Computed values

beta-silicon nitride, boron at the silicon position, -1 charge state, 1 × 10²⁰ defects per cm³, excluding scattering by free carriers, isotropic average by PBEsol (partly with r2SCAN force constants) + T-matrix and Boltzmann transport (remark: the same calculation in r2SCAN missed its lab check on dopants that give free carriers; the defect's scattering is probably a little low; this method makes the pure crystal's conductivity far too high) → thermal resistivity increment ΔW (300 K) 1.2 m K/kW